According to MACE-MPA-0+D3(BJ) (machine-learned potential), InGaAl₄As₄P₂ [No. 8] has a cell volume per atom of 22.7 Å^3/atom.

According to r2SCAN+D3(BJ), AtIBr₂ [No. 36] (remark: doubtful) has a conduction-band effective mass of 0.35 m0.